Simulation summary

Task: estimate the DFT (r2SCAN) result for copper in an interstitial position in ferroelectric lithium metaniobate (No. 161) (remark: the spin is unsure; a lower state may be missing).
Answer: number of unpaired electrons per defect of charge +5 0.0 and number of unpaired electrons per defect of charge 0 1

Task: estimate the DFT (r2SCAN) result for B on O's site in monoclinic HfO2 (P21/c) (on the 4e site with 3 Hf + 1 O neighbours at a mean 2.19 Å).
Answer: number of unpaired electrons per defect of charge -3 0.0, B local moment for q = 0 (PAW sphere) 0.26 μ_B and B local moment for q = -2 (PAW sphere) 0.29 μ_B

Task: estimate the DFT (r2SCAN) result for In on Ge's site in rutile GeO2 (P42/mnm).
Answer: number of unpaired electrons per defect of charge 0 1 and number of unpaired electrons per defect of charge -1 0.0

Task: estimate the DFT (r2SCAN) result for interstitial Zn in zinc-blende GeSi (F-43m) (remark: a lower state may be missing).
Answer: number of unpaired electrons per defect of charge +2 0.0, number of unpaired electrons per defect of charge +1 1 and number of unpaired electrons per defect of charge 0 0.0